Formula & Space group & System & Functional & Remark & Result \\
\hline
francium chromium sulfide (FrCrS$_{2}$) & R-3m, no. 166 & tetrahedral magnetic structure & BLYP+U & - & highest spin magnetic moment among all atomic sites 3.306 μB \\
V-Ru-Co compound V$_{4}$Ru$_{3}$Co & P4/mmm, no. 123 & - & optPBE-vdW & doubtful: it includes the strain energy of another functional's geometry & formation energy from the elements -0.19 eV per atom \\